compound  space group  system  theory  result
Sr₆GaP₅  P6₃/mcm  -  PET-OMAD-S (machine-learned potential)  frequency of the lowest Γ-point optical mode (negative values denote imaginary frequencies) 50.34 cm-1
Sc2GaN3  P-3m1  -2.4% uniaxial strain along [11-20]  PET-MAD-S 1.6 (machine-learned potential)  ΔE vs. the undeformed cell 7.125 meV per atom; uniaxial normal stress (compression negative) -9.092 GPa